First-principles data

compound & case & method & remark & result \\
\hline
H interstitial in low-density amorphous InGaZnO4 (5.24 g/cm³) & 168-atom sample no. 8 & HSE06 + transition-state theory with r2SCAN prefactors & a learned potential made the glass; the activation energy is too high, to judge by measurements & Ea from an Arrhenius fit of the defect diffusivity over 100–400 °C, charge state +1 1.52 eV; lg(D0 / cm² s⁻¹), charge state +1, Arrhenius fit over 100–400 °C -1.9 \\
V_O defect in amorphous In-Zn oxide, In/Zn = 1/5 & 150-atom sample no. 2 & r2SCAN + transition-state theory & a learned potential made the glass; not checked against measurements; a lower path may be missing & Ea from an Arrhenius fit of the defect diffusivity over 100–400 °C, charge state +2 1.69 eV; lg(D0 / cm² s⁻¹), charge state +2, Arrhenius fit over 100–400 °C -0.4 \\
interstitial hydrogen in amorphous gallium zinc oxide (Ga:Zn = 5:1) & 174-atom sample no. 4 & HSE06 + transition-state theory with r2SCAN prefactors & a learned potential made the glass; the activation energy is too high, to judge by measurements & Ea from an Arrhenius fit of the defect diffusivity over 100–400 °C, charge state +1 1.59 eV; lg(D0 / cm² s⁻¹), charge state +1, Arrhenius fit over 100–400 °C -0.7 \\
V_O defect in amorphous Ga-Zn oxide, Ga/Zn = 1/1 & 162-atom sample no. 4 & r2SCAN + transition-state theory & a learned potential made the glass; not checked against measurements; corrected for the glass's own relaxation & Ea from an Arrhenius fit of the defect diffusivity over 100–400 °C, charge state +2 1.70 eV; lg(D0 / cm² s⁻¹), charge state +2, Arrhenius fit over 100–400 °C -1.8 \\
amorphous indium gallium zinc oxide (In:Ga:Zn = 3:2:1 in atomic ratio) with interstitial hydrogen & 174-atom sample no. 8 & HSE06 (relaxed in HSE06) + transition-state theory with r2SCAN prefactors & a learned potential made the glass; the activation energy is too high, to judge by measurements & Ea from an Arrhenius fit of the defect diffusivity over 100–400 °C, charge state +1 1.02 eV; lg(D0 / cm² s⁻¹), charge state +1, Arrhenius fit over 100–400 °C -1.9 \\
interstitial hydrogen in amorphous Ga2O3 & 180-atom sample no. 3 & HSE06 + transition-state theory with r2SCAN prefactors & a learned potential made the glass; the activation energy is too high, to judge by measurements & Ea from an Arrhenius fit of the defect diffusivity over 100–400 °C, charge state +1 1.25 eV; lg(D0 / cm² s⁻¹), charge state +1, Arrhenius fit over 100–400 °C -1.3 \\
oxygen vacancy (V_O) in a-In2O3 & 180-atom sample no. 6 & HISS + transition-state theory with r2SCAN prefactors & a learned potential made the glass; not checked against measurements; corrected for the glass's own relaxation & Ea from an Arrhenius fit of the defect diffusivity over 100–400 °C, charge state +2 1.18 eV; lg(D0 / cm² s⁻¹), charge state +2, Arrhenius fit over 100–400 °C -1.4 \\
an O vacancy in amorphous In-Ga oxide (In:Ga = 3:1) & 180-atom sample no. 2 & DD-PBE0 + transition-state theory with r2SCAN prefactors & a learned potential made the glass; not checked against measurements & Ea from an Arrhenius fit of the defect diffusivity over 100–400 °C, charge state +2 1.74 eV; lg(D0 / cm² s⁻¹), charge state +2, Arrhenius fit over 100–400 °C -0.6 \\
an O vacancy in amorphous In-Ga-Zn oxide (In:Ga:Zn = 2:3:1) & 174-atom sample no. 8 & HISS + transition-state theory with r2SCAN prefactors & a learned potential made the glass; not checked against measurements; the highest saddle's energy is only estimated; corrected for the glass's own relaxation & Ea from an Arrhenius fit of the defect diffusivity over 100–400 °C, charge state +2 1.36 eV; lg(D0 / cm² s⁻¹), charge state +2, Arrhenius fit over 100–400 °C -1.1 \\
interstitial hydrogen in amorphous gallium zinc oxide (Ga:Zn = 1:2) & 156-atom sample no. 5 & DD-PBE0 + transition-state theory with r2SCAN prefactors & a learned potential made the glass; the activation energy is too high, to judge by measurements & Ea from an Arrhenius fit of the defect diffusivity over 100–400 °C, charge state +1 1.39 eV; lg(D0 / cm² s⁻¹), charge state +1, Arrhenius fit over 100–400 °C -1.7 \\
amorphous indium gallium zinc oxide (In:Ga:Zn = 4:2:3 in atomic ratio) with interstitial hydrogen & 168-atom sample no. 6 & HSE06 + transition-state theory with r2SCAN prefactors & a learned potential made the glass; the activation energy is too high, to judge by measurements & Ea from an Arrhenius fit of the defect diffusivity over 100–400 °C, charge state +1 1.18 eV; lg(D0 / cm² s⁻¹), charge state +1, Arrhenius fit over 100–400 °C -1.2 \\
amorphous indium gallium zinc oxide (In:Ga:Zn = 1:1:2 in atomic ratio) with interstitial hydrogen & 162-atom sample no. 4 & HSE06 + transition-state theory with r2SCAN prefactors & a learned potential made the glass; the activation energy is too high, to judge by measurements & Ea from an Arrhenius fit of the defect diffusivity over 100–400 °C, charge state +1 1.50 eV; lg(D0 / cm² s⁻¹), charge state +1, Arrhenius fit over 100–400 °C -1.4 \\
an O vacancy in amorphous In-Ga-Zn oxide (In:Ga:Zn = 1:2:1) & 171-atom sample no. 3 & HSE06 (relaxed in HSE06) + transition-state theory with r2SCAN prefactors & a learned potential made the glass; not checked against measurements; the highest saddle's energy is only estimated; corrected for the glass's own relaxation & Ea from an Arrhenius fit of the defect diffusivity over 100–400 °C, charge state +2 1.55 eV; lg(D0 / cm² s⁻¹), charge state +2, Arrhenius fit over 100–400 °C -2.0 \\
an O vacancy in amorphous In-Ga-Zn oxide (In:Ga:Zn = 10:1:1) & 177-atom sample no. 3 & HSE06 (relaxed in HSE06) + transition-state theory with r2SCAN prefactors & a learned potential made the glass; not checked against measurements; corrected for the glass's own relaxation & Ea from an Arrhenius fit of the defect diffusivity over 100–400 °C, charge state +2 1.37 eV; lg(D0 / cm² s⁻¹), charge state +2, Arrhenius fit over 100–400 °C -1.0 \\
amorphous indium gallium zinc oxide (In:Ga:Zn = 2:1:2 in atomic ratio) with interstitial hydrogen & 161-atom sample no. 6 & r2SCAN + transition-state theory & a learned potential made the glass; the activation energy is too high, to judge by measurements & Ea from an Arrhenius fit of the defect diffusivity over 100–400 °C, charge state +1 1.32 eV; lg(D0 / cm² s⁻¹), charge state +1, Arrhenius fit over 100–400 °C -1.3 \\
interstitial H in amorphous In-Ga-Zn oxide (In:Ga:Zn = 5:1:3) & 168-atom sample no. 6 & HSE06 + transition-state theory with r2SCAN prefactors & a learned potential made the glass; the activation energy is too high, to judge by measurements & Ea from an Arrhenius fit of the defect diffusivity over 100–400 °C, charge state +1 1.34 eV; lg(D0 / cm² s⁻¹), charge state +1, Arrhenius fit over 100–400 °C -0.9 \\
interstitial hydrogen in amorphous indium zinc oxide (In:Zn = 1:1) & mean over samples & HISS + transition-state theory with r2SCAN prefactors & a learned potential made the glass; the activation energy is too high, to judge by measurements & Ea from an Arrhenius fit of the defect diffusivity over 100–400 °C, charge state +1 1.24 eV \\